Calculated properties

At the r²SCAN level, La2Pd9In in Cmmm shows a resistivity times mean free path along worst axis of 25.3 ×10⁻¹⁶ Ω m².
According to r²SCAN, Er2Cu2In in P4/mbm has a resistivity times mean free path along worst axis of 17.3 ×10⁻¹⁶ Ω m².